First-principles data

hafnium niobium oxide HfNb$_{3}$O$_{8}$ in Immm, no. 71, at p = 3 GPa by r²SCAN → electronic DOS in a window of about ±0.4 eV centered on the Fermi energy 0.424 states/eV per atom
molybdenum calcium sulfide Mo$_{6}$CaS$_{8}$ in R-3, no. 148, [0001] axis strained uniaxially by -0.8% by GGA-PBEsol → calculated bandgap 0.00 eV [expt.: unstrained Mo6CaS8 (Chevrel phase, R-3): band gap 0 eV (a metal, no gap)]
SnSe (tin selenide), sheet, biaxial in-plane strain ε = +1% by GGA-PBEsol → hole conductivity effective mass (directional harmonic mean) 0.172 m0
intermetallic FeMnPtNi in Pmmm, no. 47, +3% (001) biaxial strain by GGA-PBEsol → distance from Ni to its farthest first-shell neighbor 2.659 Å, lattice strain perpendicular to the (001) planes -3.067 %